Relaxed structures from a DFT study of an O vacancy near the interface of SiO2 on Si0.75Ge0.25(110) strained to Si

They can include metastable forms and reference structures, such as a clean host or a free molecule. Learned potentials proposed many of the starting structures, and made any amorphous part.

A reaction's end (Ge24H8O73Si128), relaxed in r2SCAN:
233
Lattice="10.8886 0 0 0 11.5491 0 -0.1192 0.8476 31.2664" pbc="T T T"
Si 1.514 4.098 0.54
Si 1.495 0.327 0.608
Si 7.932 2.169 0.644
Si 7.973 6.087 0.614
Si 1.47 7.906 0.649
Si 2.866 6.042 0.675
Si 2.731 9.889 0.703
Si 2.9 2.205 0.774
Si 6.684 4.146 0.828
Si 6.72 8.046 0.83
Si 8.079 9.949 0.799
Si 6.632 0.224 0.858
Si 0.019 4.137 2.449
Si 0.004 0.318 2.497
Si 9.496 2.218 2.46
Si 9.495 6.041 2.456
Ge 0.016 7.967 2.564
Si 9.54 9.941 2.617
Si 4.029 6.064 2.709
Si 3.989 9.92 2.693
Si 5.347 0.263 2.786
Si 4.046 2.197 2.788
Ge 5.403 4.14 2.802
Ge 5.399 8.011 2.783
Si 1.236 0.293 4.538
Si 8.16 2.216 4.471
Si 1.281 4.183 4.487
Si 8.198 6.067 4.489
Si 6.783 0.313 4.62
Ge 2.61 2.223 4.644
Si 2.665 6.071 4.6
Si 1.295 7.967 4.606
Ge 2.642 9.924 4.634
Ge 8.182 9.927 4.6
Si 6.854 4.152 4.651
Si 6.821 7.969 4.667
Si 10.847 0.275 6.51
Ge 9.462 2.2 6.488
Ge -0.025 4.181 6.495
Si 5.464 4.175 6.545
Si 4.074 6.074 6.503
Si 9.49 6.118 6.466
Si 10.856 8.011 6.546
Si 5.451 0.29 6.561
Ge 4.067 2.239 6.594
Si 5.428 8.003 6.568
Si 4.075 9.93 6.563
Si 9.505 9.921 6.581
Ge 8.117 6.1 8.428
Ge 1.334 0.305 8.479
Si 6.781 0.305 8.494
Si 8.118 2.228 8.479
Si 2.691 2.258 8.537
Si 1.325 4.146 8.485
Si 6.766 4.14 8.48
Ge 2.708 6.09 8.471
Si 1.328 8.035 8.474
Si 6.739 8.044 8.526
Si 2.73 9.913 8.502
Si 8.136 9.937 8.5
Si 9.477 2.233 10.414
Si -0.024 4.132 10.417
Ge 5.404 4.169 10.437
Si 4.064 6.131 10.429
Ge 9.53 6.109 10.412
Si 0.005 8.067 10.427
Si 9.5 9.946 10.421
Ge 5.396 0.313 10.45
Si 10.842 0.316 10.45
Si 3.999 2.246 10.474
Si 5.42 8.033 10.484
Si 4.025 9.91 10.474
Ge 2.655 6.119 12.347
Si 6.767 0.337 12.408
Si 2.663 2.235 12.408
Si 8.124 2.244 12.352
Si 6.77 4.145 12.381
Si 1.302 4.151 12.363
Ge 8.123 6.103 12.405
Si 6.732 8.048 12.447
Si 1.292 8.077 12.401
Si 2.694 9.958 12.422
Ge 8.155 9.955 12.402
Si 1.323 11.859 12.381
Si 4.044 2.218 14.317
Ge 9.491 2.278 14.314
Si 5.392 4.133 14.268
Si -0.001 4.199 14.319
Ge 4.078 6.128 14.322
Si 9.518 6.117 14.337
Si -0.053 8.039 14.341
Si 5.419 11.885 14.333
Si 5.403 8.099 14.403
Si 9.478 9.933 14.397
Si 4.009 9.993 14.399
Ge 0.006 11.857 14.391
Si 1.464 4.124 16.168
Si 6.715 4.176 16.168
Si 2.692 6.088 16.244
Ge 8.071 6.12 16.24
Si 2.818 2.22 16.315
Ge 8.164 2.292 16.347
Ge 1.292 8.029 16.327
Si 8.071 9.97 16.29
Si 6.751 11.892 16.277
Si 6.677 8.083 16.393
Si 2.649 9.998 16.366
Si 1.311 11.954 16.415
Si 0.185 4.24 18.067
Si 5.49 4.258 18.139
Si 9.557 6.009 18.079
Si 4.004 6.054 18.161
Si 10.695 8.044 18.225
Si 9.427 10.032 18.191
Si 5.428 11.784 18.214
Si 4.215 2.265 18.259
Si 9.491 2.538 18.367
Si 5.255 8.001 18.35
Si 3.929 10.011 18.352
Si 10.755 11.976 18.35
O 6.596 4.553 19.323
H 3.298 2.28 19.442
O 1.068 4.368 19.479
O 8.85 5.509 19.474
O 6.391 11.461 19.524
O 3.13 6.015 19.557
O 8.594 10.029 19.631
O 3.037 10.314 19.721
O 0.773 11.68 19.701
Si 8.101 4.031 19.791
O 6.078 7.71 19.776
O 6.906 2.423 20.24
Si 1.935 5.365 20.418
Si 0.274 7.934 20.513
Si 7.425 10.71 20.49
Si 1.709 10.686 20.583
H 7.348 1.683 20.698
H 6.189 2.722 20.819
O 1.051 6.583 21.008
O 1.008 9.296 21.011
H 9.832 7.918 21.144
Si 6.112 8.101 21.334
O 8.539 3.956 21.366
O 6.729 9.6 21.419
O 7.995 11.876 21.499
O 2.554 4.529 21.655
O 4.63 8.161 22
O 1.973 11.447 21.974
O 6.969 7.091 22.287
O 5.012 3.877 22.506
O 3.11 2.09 22.565
Si 3.393 3.672 22.704
Si 8.838 4.526 22.825
O 9.234 6.101 22.929
Si 7.729 0.758 23.057
O 6.611 1.919 23.088
Si 2.126 0.959 23.172
Si 8.12 7.161 23.447
O 10.046 3.692 23.484
Si 6.135 3.381 23.59
Si 4.457 8.288 23.607
O 9.096 1.238 23.719
O 0.765 1.658 23.697
O 7.44 4.32 23.656
O 8.441 8.752 23.65
O 7.11 11.067 23.826
O 3.23 9.248 23.983
Si 10.255 2.256 24.196
O 3.014 4.052 24.24
O 4.12 6.819 24.22
O 5.841 8.855 24.242
Si 7.27 9.594 24.426
O 2.765 11.759 24.463
H 0.406 9.224 24.747
O 0.821 10.086 24.808
O 5.416 3.338 25.043
O 7.841 6.727 25.005
Si 2.422 10.253 24.965
Si 3.942 3.801 25.554
O 10.111 2.466 25.801
Si 3.608 6.681 25.756
O 2.006 6.943 25.845
O 7.619 9.8 25.992
O 10.287 7.124 26.096
O 9.096 4.831 26.343
O 3.999 5.22 26.333
Si 8.819 6.421 26.264
H 6.754 12.175 26.409
O 3.316 2.659 26.493
O 2.877 10.008 26.505
O 4.377 7.83 26.577
Si 0.797 7.017 26.916
Si 9.474 3.39 26.97
Si 6.809 10.827 26.974
O 5.329 10.255 27.171
Si 4.084 9.26 27.278
O 8.132 2.769 27.64
O 8.133 7.011 27.601
O 1.403 1.298 27.763
Si 2.68 2.27 27.92
O 0.859 5.738 27.874
O 1.001 8.29 27.875
O 10.499 3.539 28.217
O 7.498 10.871 28.434
O 9.889 12.028 28.532
O 2.202 3.628 28.671
O 9.692 9.429 28.717
O 3.757 1.479 28.835
Si 0.809 4.44 28.811
O 3.861 8.879 28.838
O 7.396 4.945 28.918
Si 0.565 12.121 28.939
Si 7.46 3.347 28.998
Si 7.434 6.545 28.977
O 5.933 2.847 29.079
O 5.927 7.144 29.068
Si 0.369 9.179 29.05
O 1.132 10.609 29.105
Si 8.951 10.82 29.091
Si 4.776 7.988 29.844
Si 4.805 2.066 29.918
O 8.314 2.91 30.317
O 8.325 6.988 30.271
O 0.691 1.334 30.366
O 0.575 4.848 30.358
O 0.496 8.515 30.516
O 3.793 6.983 30.652
O 8.871 10.934 30.695
O 5.523 0.911 30.79
O 5.524 9.009 30.845
H 3.559 10.753 30.831
O 3.993 3.054 30.907
H 5.592 5.032 30.975

A reaction's end (Ge24H8O73Si128), relaxed in r2SCAN:
233
Lattice="10.8886 0 0 0 11.5491 0 -0.1192 0.8476 31.2664" pbc="T T T"
Si 1.519 4.101 0.542
Si 1.496 0.328 0.602
Si 7.972 6.091 0.606
Si 1.47 7.909 0.647
Si 7.928 2.172 0.653
Si 2.867 6.046 0.678
Si 2.731 9.891 0.701
Si 2.899 2.207 0.777
Si 6.682 4.151 0.828
Si 6.721 8.05 0.821
Si 8.08 9.955 0.798
Si 6.63 0.226 0.867
Si 0.019 4.14 2.446
Si 9.494 6.044 2.45
Si 0.004 0.32 2.492
Si 9.496 2.221 2.462
Ge 0.016 7.969 2.561
Si 9.54 9.943 2.615
Si 4.03 6.07 2.711
Si 3.989 9.922 2.692
Si 5.345 0.266 2.792
Si 4.047 2.2 2.789
Ge 5.402 4.145 2.801
Ge 5.402 8.016 2.777
Si 1.235 0.296 4.533
Si 8.16 2.22 4.47
Si 1.281 4.187 4.483
Si 8.198 6.07 4.484
Si 6.784 0.315 4.622
Ge 2.608 2.226 4.642
Si 6.854 4.155 4.649
Si 2.664 6.075 4.599
Si 1.293 7.97 4.604
Ge 2.64 9.926 4.631
Ge 8.183 9.929 4.598
Si 6.821 7.973 4.663
Si 10.847 0.278 6.505
Ge 9.463 2.203 6.486
Ge -0.025 4.185 6.49
Si 5.463 4.178 6.541
Si 4.074 6.077 6.501
Si 9.49 6.121 6.46
Si 10.856 8.013 6.543
Si 5.451 0.292 6.561
Ge 4.067 2.242 6.589
Si 5.428 8.006 6.563
Si 4.075 9.933 6.56
Si 9.505 9.924 6.578
Ge 8.115 6.104 8.419
Ge 1.334 0.308 8.473
Si 6.781 0.308 8.492
Si 8.118 2.231 8.474
Si 2.691 2.261 8.531
Si 1.325 4.149 8.479
Si 6.766 4.143 8.475
Ge 2.708 6.093 8.469
Si 1.329 8.038 8.47
Si 6.738 8.047 8.521
Si 2.73 9.916 8.499
Si 8.135 9.94 8.496
Ge 5.396 0.316 10.448
Si 10.841 0.319 10.443
Si 9.477 2.236 10.408
Si -0.024 4.135 10.41
Ge 5.404 4.173 10.431
Si 4.064 6.135 10.427
Ge 9.531 6.113 10.4
Si 0.005 8.07 10.423
Si 9.5 9.949 10.414
Si 3.999 2.25 10.467
Si 5.42 8.037 10.479
Si 4.025 9.914 10.47
Si 8.125 2.248 12.346
Ge 2.655 6.123 12.346
Si 6.768 0.341 12.405
Si 2.66 2.239 12.396
Si 1.301 4.155 12.356
Si 6.771 4.15 12.373
Ge 8.125 6.109 12.392
Si 1.292 8.081 12.397
Si 6.733 8.052 12.44
Si 2.694 9.962 12.418
Ge 8.156 9.958 12.394
Si 1.322 11.862 12.373
Si 4.044 2.223 14.3
Ge 9.492 2.28 14.306
Si 5.389 4.139 14.256
Si -0.002 4.204 14.31
Ge 4.077 6.136 14.322
Si 9.519 6.124 14.322
Si -0.047 8.045 14.34
Si 5.417 11.889 14.33
Si 5.404 8.104 14.396
Si 9.478 9.936 14.389
Si 4.01 9.996 14.395
Ge 0.007 11.859 14.384
Si 1.462 4.139 16.158
Si 6.712 4.179 16.152
Ge 8.067 6.124 16.215
Si 2.805 2.226 16.287
Ge 8.165 2.298 16.339
Si 2.697 6.096 16.252
Ge 1.291 8.039 16.336
Si 8.068 9.976 16.278
Si 6.749 11.898 16.275
Si 6.676 8.086 16.385
Si 2.663 10.002 16.372
Si 1.314 11.95 16.407
Si 0.183 4.257 18.055
Si 5.493 4.251 18.127
Si 9.539 6.017 18.06
Si 4.184 2.27 18.235
Si 4.004 6.05 18.179
Si 10.669 8.057 18.219
Si 9.41 10.056 18.184
Si 5.42 11.795 18.213
Si 9.505 2.544 18.348
Si 10.762 11.984 18.341
Si 5.265 7.994 18.353
Si 3.939 10.005 18.37
O 6.613 4.448 19.304
H 3.265 2.284 19.415
O 8.792 5.529 19.43
O 1.067 4.38 19.463
O 3.136 6.006 19.577
O 8.534 10.085 19.6
O 6.39 11.627 19.567
O 3.04 10.31 19.732
O 0.782 11.685 19.69
Si 8.14 4.01 19.805
O 6.091 7.697 19.772
H 6.347 2.217 19.993
Si 1.922 5.368 20.424
O 7.093 2.526 20.52
Si 0.252 7.94 20.502
Si 7.397 10.766 20.498
Si 1.703 10.687 20.583
H 7.576 1.727 20.82
O 1.031 6.592 20.991
O 0.991 9.3 20.997
H 9.809 7.931 21.133
O 8.801 3.982 21.311
Si 6.12 8.109 21.327
O 6.674 9.637 21.379
O 8.003 11.87 21.552
O 2.504 4.536 21.676
O 4.643 8.138 22.005
O 1.959 11.437 21.979
O 7.01 7.116 22.262
O 4.965 3.886 22.505
O 3.061 2.095 22.56
Si 3.36 3.674 22.714
Si 8.898 4.523 22.804
O 9.266 6.105 22.936
Si 7.695 0.75 23.113
Si 2.103 0.954 23.177
O 6.55 1.872 23.178
Si 8.139 7.149 23.445
Si 6.116 3.385 23.543
O 7.438 4.305 23.509
O 10.055 3.702 23.563
Si 4.468 8.27 23.611
O 0.731 1.623 23.709
O 8.461 8.737 23.677
O 9.058 1.257 23.763
O 7.109 11.028 23.853
O 3.257 9.252 23.983
Si 10.243 2.246 24.235
O 4.107 6.808 24.222
O 2.991 4.037 24.259
O 5.86 8.812 24.251
Si 7.28 9.56 24.456
O 2.758 11.757 24.462
H 0.434 9.191 24.695
O 0.832 10.059 24.794
O 5.44 3.418 25.027
O 7.834 6.689 24.992
Si 2.43 10.248 24.96
Si 3.954 3.813 25.553
O 10.122 2.435 25.843
Si 3.593 6.682 25.759
O 1.993 6.959 25.838
O 7.617 9.77 26.023
O 10.275 7.104 26.09
O 3.972 5.226 26.349
Si 8.81 6.396 26.258
O 9.088 4.807 26.351
H 6.758 12.158 26.397
O 3.365 2.652 26.5
O 2.876 10.011 26.504
O 4.37 7.832 26.573
Si 0.785 7.014 26.91
Si 9.476 3.374 26.992
Si 6.808 10.819 26.984
O 5.326 10.252 27.187
Si 4.079 9.259 27.281
O 8.123 6.995 27.591
O 8.132 2.754 27.659
O 1.416 1.299 27.753
Si 2.696 2.269 27.913
O 0.862 5.733 27.863
O 0.981 8.286 27.873
O 10.497 3.539 28.239
O 7.497 10.888 28.444
O 9.897 12.034 28.528
O 2.209 3.627 28.66
O 9.684 9.437 28.726
O 3.755 1.472 28.847
Si 0.818 4.44 28.808
O 3.85 8.872 28.839
O 7.39 4.94 28.926
Si 0.576 12.123 28.928
Si 7.456 3.342 29.01
Si 7.428 6.54 28.972
Si 0.362 9.181 29.048
O 5.931 2.841 29.089
O 5.923 7.142 29.066
O 1.133 10.608 29.096
Si 8.953 10.835 29.094
Si 4.773 7.986 29.842
Si 4.801 2.062 29.927
O 8.313 2.91 30.328
O 8.323 6.988 30.263
O 0.703 1.336 30.357
O 0.591 4.857 30.354
O 0.494 8.519 30.515
O 3.797 6.983 30.658
O 8.876 10.956 30.699
O 5.517 0.91 30.803
O 5.525 9.012 30.838
H 3.56 10.753 30.83
O 3.991 3.057 30.911
H 5.589 5.031 30.976

A reaction's end (Ge24H8O73Si128), relaxed in r2SCAN:
233
Lattice="10.8886 0 0 0 11.5491 0 -0.1192 0.8476 31.2664" pbc="T T T"
Si 1.504 4.111 0.535
Si 1.489 0.338 0.617
Si 7.933 2.172 0.617
Si 7.963 6.089 0.622
Si 2.859 6.053 0.669
Si 1.459 7.914 0.651
Si 2.722 9.896 0.701
Si 6.631 0.226 0.837
Si 2.9 2.218 0.761
Si 6.681 4.145 0.829
Si 6.706 8.046 0.836
Si 8.071 9.943 0.801
Si 0.017 4.128 2.45
Si 0.002 0.314 2.504
Si 9.49 2.211 2.45
Si 9.492 6.032 2.457
Ge 0.011 7.96 2.568
Si 9.537 9.934 2.617
Si 4.026 6.053 2.704
Si 3.987 9.915 2.689
Si 5.349 0.258 2.772
Si 4.043 2.19 2.78
Ge 5.404 4.129 2.807
Ge 5.39 8.002 2.788
Si 1.235 0.277 4.541
Si 8.159 2.199 4.468
Si 1.281 4.163 4.488
Si 8.198 6.048 4.49
Si 6.781 0.295 4.613
Ge 2.613 2.205 4.642
Si 2.666 6.05 4.598
Si 1.297 7.948 4.607
Ge 2.642 9.908 4.633
Ge 8.181 9.909 4.599
Si 6.853 4.134 4.66
Si 6.82 7.95 4.665
Si 10.847 0.248 6.508
Ge 9.46 2.172 6.49
Ge -0.024 4.151 6.496
Si 4.076 6.043 6.504
Si 9.493 6.089 6.464
Si 10.86 7.981 6.549
Si 5.456 0.26 6.559
Ge 4.073 2.209 6.592
Si 5.469 4.145 6.562
Si 5.431 7.972 6.566
Si 4.079 9.901 6.561
Si 9.508 9.892 6.578
Ge 8.123 6.059 8.425
Ge 1.34 0.267 8.47
Si 6.786 0.266 8.494
Si 2.7 2.22 8.534
Si 8.123 2.189 8.488
Si 1.33 4.102 8.484
Si 6.771 4.101 8.507
Ge 2.713 6.046 8.475
Si 1.335 7.995 8.479
Si 6.745 8.002 8.522
Si 2.735 9.874 8.501
Si 8.142 9.897 8.497
Si 9.482 2.183 10.426
Si -0.011 4.076 10.421
Si 4.07 6.076 10.435
Ge 9.55 6.053 10.397
Si 0.015 8.017 10.436
Si 9.507 9.898 10.416
Si -0.036 11.817 10.437
Ge 5.398 11.815 10.449
Si 4.006 2.202 10.474
Ge 5.419 4.119 10.482
Si 5.424 7.978 10.476
Si 4.032 9.859 10.472
Si 2.681 2.185 12.411
Si 8.136 2.184 12.377
Si 1.309 4.088 12.375
Si 6.783 4.089 12.448
Ge 8.147 6.037 12.381
Ge 2.669 6.051 12.358
Si 1.305 8.014 12.415
Si 6.754 7.967 12.421
Si 2.708 9.894 12.425
Ge 8.143 9.899 12.382
Si 1.341 11.804 12.357
Si 6.763 11.838 12.409
Si 4.059 2.185 14.327
Si -0.008 4.129 14.327
Ge 4.077 6.042 14.348
Si 9.527 6.049 14.314
Si 10.829 7.991 14.346
Ge 0.017 11.779 14.346
Si 5.419 11.828 14.34
Ge 9.489 2.207 14.354
Si 5.442 4.069 14.388
Si 5.443 7.989 14.377
Si 4.083 9.881 14.367
Si 9.467 9.874 14.365
Si 1.369 4.08 16.237
Si 2.613 6.047 16.223
Ge 8.082 6.029 16.205
Si 1.496 11.774 16.23
Si 2.783 2.192 16.288
Si 8.071 9.895 16.261
Si 6.763 11.829 16.271
Ge 8.204 2.191 16.436
Si 6.706 4.094 16.383
Ge 1.26 8.001 16.353
Si 6.699 7.996 16.375
Si 2.8 9.861 16.354
Si 9.46 5.902 18.105
Si 9.447 9.937 18.136
Si 0.153 11.652 18.095
Si 0.1 4.11 18.206
Si 3.865 6.118 18.151
Si 5.466 11.85 18.221
Si 9.833 2.065 18.276
Si 4.107 2.228 18.266
Si 5.263 4.286 18.299
Si 10.651 7.924 18.276
Si 5.289 7.963 18.339
Si 4.059 9.993 18.39
O 7.654 3.039 19.217
H 3.156 2.129 19.415
O 8.401 5.643 19.352
O 2.935 6.147 19.515
O 8.597 10.203 19.538
O 0.955 11.464 19.527
O 6.499 11.835 19.532
O 1.032 4.311 19.566
H 9.486 1.77 19.694
H 7.415 2.235 19.698
O 5.94 4.739 19.777
O 6.098 7.699 19.77
O 3.225 10.223 19.805
Si 7.519 4.465 20.005
Si 7.47 10.902 20.444
Si 1.868 5.383 20.453
Si 0.267 7.932 20.562
Si 1.837 10.604 20.569
O 1.148 9.214 21.023
O 0.909 6.523 21.084
H 9.832 8.051 21.206
O 6.677 9.746 21.249
Si 6.125 8.221 21.291
O 8.093 4.239 21.477
O 8.09 11.938 21.524
O 2.59 4.599 21.654
O 1.974 11.482 21.913
O 4.657 8.252 21.988
O 7.019 7.245 22.256
O 3.09 2.142 22.538
O 4.987 3.984 22.602
Si 3.384 3.722 22.723
Si 8.678 4.619 22.926
Si 7.71 0.831 23.036
O 6.639 2.031 23.045
O 9.187 6.162 23.016
Si 2.093 1.005 23.114
O 9.908 3.666 23.318
Si 8.117 7.302 23.468
O 0.711 1.709 23.593
Si 4.464 8.355 23.594
O 8.439 8.895 23.642
Si 6.096 3.422 23.651
O 9.047 1.226 23.824
O 6.994 11.157 23.771
O 7.378 4.386 23.883
O 3.24 9.32 23.965
Si 10.209 2.295 24.138
O 4.111 6.883 24.195
O 5.848 8.905 24.249
O 2.942 4.07 24.253
Si 7.242 9.714 24.412
O 2.699 11.815 24.428
H 0.387 9.244 24.833
O 0.806 10.106 24.789
Si 2.403 10.304 24.945
O 7.83 6.892 25.032
O 5.334 3.275 25.079
Si 3.88 3.818 25.56
O 10.144 2.61 25.734
Si 3.6 6.722 25.73
O 1.996 6.987 25.827
O 7.617 9.941 25.966
O 10.289 7.206 26.119
O 9.08 4.929 26.319
O 3.988 5.258 26.302
Si 8.81 6.522 26.273
H 6.706 0.727 26.486
O 3.226 2.71 26.514
O 2.869 10.059 26.485
O 4.361 7.869 26.565
Si 9.472 3.481 26.925
Si 0.807 7.067 26.919
Si 6.784 10.905 26.989
O 5.316 10.294 27.153
Si 4.071 9.301 27.263
O 8.138 2.831 27.592
O 8.128 7.074 27.624
O 1.36 1.334 27.796
Si 2.637 2.304 27.949
O 0.88 5.788 27.877
O 1.028 8.336 27.882
O 10.481 3.614 28.188
O 7.476 10.88 28.449
O 9.856 12.046 28.55
O 2.172 3.655 28.722
O 9.691 9.442 28.701
O 3.738 1.508 28.834
Si 0.79 4.492 28.815
O 3.859 8.92 28.827
O 7.377 4.974 28.9
Si 7.458 3.375 28.965
Si 7.419 6.573 28.981
Si 0.529 12.147 28.966
O 5.937 2.852 29.052
O 5.911 7.167 29.068
Si 0.366 9.204 29.056
O 1.112 10.642 29.132
Si 8.934 10.821 29.094
Si 4.76 8.016 29.835
Si 4.806 2.082 29.903
O 8.31 2.933 30.286
O 8.31 6.998 30.28
O 0.648 1.355 30.395
O 0.54 4.892 30.363
O 0.484 8.528 30.517
O 3.77 7.01 30.635
O 8.868 10.907 30.7
O 5.522 0.92 30.768
H 3.55 10.759 30.83
O 4.005 3.068 30.906
O 5.511 9.021 30.853
H 5.583 5.045 30.982

A reaction's end (Ge24H8O73Si128), relaxed in r2SCAN:
233
Lattice="10.8886 0 0 0 11.5491 0 -0.1192 0.8476 31.2664" pbc="T T T"
Si 1.513 4.106 0.54
Si 1.497 0.337 0.609
Si 7.937 2.175 0.627
Si 7.972 6.091 0.61
Si 2.865 6.051 0.674
Si 1.469 7.914 0.653
Si 2.731 9.897 0.702
Si 2.907 2.215 0.769
Si 6.687 4.149 0.829
Si 6.718 8.049 0.828
Si 8.081 9.95 0.801
Si 6.638 0.229 0.851
Si 0.009 0.318 2.498
Si 9.497 2.217 2.454
Si 0.023 4.134 2.451
Si 9.497 6.038 2.452
Ge 0.017 7.965 2.568
Si 9.543 9.939 2.619
Si 4.033 6.06 2.708
Si 3.994 9.919 2.691
Si 5.355 0.262 2.782
Si 4.051 2.195 2.786
Ge 5.41 4.136 2.808
Ge 5.401 8.008 2.783
Si 1.241 0.286 4.538
Si 8.165 2.208 4.47
Si 1.286 4.173 4.489
Si 8.204 6.057 4.488
Si 6.788 0.304 4.62
Ge 2.618 2.214 4.645
Si 2.671 6.06 4.602
Si 1.302 7.957 4.609
Ge 2.648 9.916 4.633
Ge 8.187 9.918 4.601
Si 6.859 4.143 4.661
Si 6.826 7.959 4.665
Si 10.853 0.26 6.507
Ge 9.467 2.185 6.491
Ge -0.018 4.165 6.498
Si 4.081 6.056 6.507
Si 9.497 6.102 6.465
Si 5.46 0.273 6.564
Ge 4.077 2.223 6.595
Si 5.473 4.159 6.562
Si -0.024 7.994 6.55
Si 5.436 7.985 6.567
Si 4.083 9.914 6.562
Si 9.513 9.904 6.581
Ge 8.126 6.076 8.428
Ge 1.344 0.283 8.47
Si 6.79 0.283 8.498
Si 2.703 2.236 8.539
Si 8.127 2.205 8.487
Si 1.334 4.12 8.487
Si 6.775 4.117 8.505
Ge 2.717 6.063 8.479
Si 1.338 8.011 8.479
Si 6.749 8.02 8.524
Si 2.739 9.89 8.501
Si 8.145 9.914 8.501
Si -0.034 0.288 10.438
Si 9.487 2.204 10.424
Si -0.009 4.098 10.422
Si 4.073 6.097 10.439
Ge 9.55 6.075 10.403
Si 0.017 8.038 10.435
Si 9.508 9.918 10.422
Ge 5.403 0.286 10.455
Si 4.01 2.221 10.479
Ge 5.421 4.14 10.48
Si 5.427 8 10.479
Si 4.035 9.88 10.472
Si 2.682 2.21 12.416
Si 8.138 2.209 12.37
Si 1.311 4.114 12.375
Si 6.785 4.112 12.443
Ge 2.672 6.076 12.364
Ge 8.146 6.064 12.39
Si 1.308 8.038 12.411
Si 6.751 7.994 12.429
Si 2.709 9.919 12.422
Ge 8.146 9.922 12.392
Si 1.343 11.828 12.357
Si 6.767 11.864 12.417
Si 4.051 2.215 14.34
Ge 9.493 2.234 14.342
Si -0.007 4.158 14.324
Si 9.529 6.077 14.324
Si -0.047 8.012 14.347
Ge 0.016 11.805 14.345
Si 5.419 11.863 14.348
Si 5.44 4.097 14.378
Ge 4.08 6.069 14.354
Si 5.437 8.024 14.385
Si 4.082 9.924 14.364
Si 9.473 9.895 14.377
Si 1.349 4.113 16.245
Si 2.638 6.049 16.247
Ge 8.09 6.069 16.225
Si 1.467 11.818 16.248
Si 2.77 2.224 16.306
Ge 1.313 8.031 16.328
Si 2.799 9.913 16.345
Si 8.07 9.928 16.268
Si 6.757 11.856 16.284
Ge 8.2 2.218 16.414
Si 6.728 4.118 16.352
Si 6.694 8.027 16.383
Si 9.492 6.092 18.117
Si 0.123 11.724 18.128
Si 0.055 4.209 18.205
Si 3.907 6.075 18.178
Si 10.723 8.048 18.235
Si 9.432 10.004 18.151
Si 5.469 11.841 18.248
Si 9.794 2.15 18.282
Si 4.115 2.224 18.273
Si 5.331 4.24 18.28
Si 5.268 7.961 18.338
Si 4.047 9.998 18.382
H 8.228 3.684 18.82
H 3.18 2.175 19.438
O 8.458 6.055 19.44
O 0.963 11.507 19.53
O 1.005 4.343 19.561
O 2.994 6.084 19.553
O 8.575 10.176 19.554
O 6.451 11.777 19.574
O 6.168 4.529 19.71
O 9.205 1.727 19.762
Si 7.774 4.638 19.831
O 6.034 7.652 19.781
O 3.207 10.223 19.794
H 8.901 2.372 20.408
Si 1.854 5.392 20.46
Si 0.26 7.973 20.535
Si 7.452 10.878 20.472
Si 1.83 10.623 20.566
O 0.91 6.566 21.042
O 1.127 9.246 21.031
H 9.814 8.075 21.153
O 8.379 4.161 21.258
Si 6.094 8.185 21.297
O 6.661 9.695 21.254
O 8.055 11.831 21.623
O 2.491 4.602 21.704
O 1.982 11.472 21.921
O 4.629 8.224 22.003
O 6.986 7.191 22.246
O 4.917 3.958 22.54
O 3.016 2.143 22.563
Si 3.32 3.717 22.738
Si 8.736 4.588 22.789
O 9.194 6.143 22.925
O 6.556 1.976 23.029
Si 7.637 0.783 23.09
Si 2.051 0.981 23.133
O 9.914 3.641 23.324
Si 8.107 7.25 23.434
O 0.642 1.63 23.602
Si 6.061 3.414 23.555
O 7.356 4.38 23.62
Si 4.444 8.322 23.607
O 8.41 8.846 23.636
O 8.953 1.247 23.881
O 6.94 11.118 23.861
O 3.234 9.303 23.985
Si 10.167 2.265 24.156
O 4.083 6.852 24.206
O 2.938 4.065 24.282
O 5.835 8.84 24.268
Si 7.224 9.653 24.436
O 2.672 11.8 24.445
H 0.396 9.199 24.809
O 0.797 10.07 24.812
O 5.377 3.35 25.031
O 7.843 6.806 24.991
Si 2.393 10.286 24.962
Si 3.914 3.822 25.562
Si 3.589 6.706 25.746
O 10.148 2.584 25.751
O 1.986 6.965 25.838
O 7.615 9.854 25.994
O 10.279 7.175 26.111
O 9.073 4.89 26.324
O 3.99 5.251 26.329
Si 8.805 6.481 26.257
O 3.31 2.683 26.519
O 2.867 10.056 26.501
H 6.745 12.224 26.462
O 4.349 7.861 26.57
Si 9.474 3.45 26.941
Si 0.793 7.05 26.923
Si 6.799 10.863 26.991
O 5.319 10.28 27.166
Si 4.069 9.293 27.272
O 8.14 2.804 27.609
O 8.111 7.049 27.598
O 1.384 1.325 27.777
Si 2.666 2.292 27.937
O 0.859 5.775 27.886
O 1.015 8.322 27.879
O 10.486 3.587 28.2
O 7.487 10.87 28.454
O 9.874 12.041 28.54
O 2.187 3.65 28.69
O 9.694 9.439 28.716
Si 0.798 4.471 28.814
O 3.855 8.909 28.835
O 3.74 1.494 28.851
O 7.378 4.962 28.901
Si 0.55 12.142 28.949
Si 7.46 3.363 28.975
Si 7.418 6.562 28.969
O 5.938 2.842 29.062
O 5.912 7.158 29.065
Si 0.371 9.199 29.056
O 1.125 10.633 29.12
Si 8.946 10.825 29.097
Si 4.765 8.009 29.838
Si 4.808 2.076 29.915
O 8.313 2.929 30.297
O 8.314 6.993 30.265
O 0.673 1.353 30.378
O 0.56 4.867 30.365
O 0.496 8.527 30.518
O 3.781 7.003 30.645
O 8.88 10.93 30.703
O 5.523 0.918 30.786
O 5.52 9.019 30.847
H 3.559 10.757 30.831
O 4.008 3.07 30.911
H 5.589 5.042 30.982
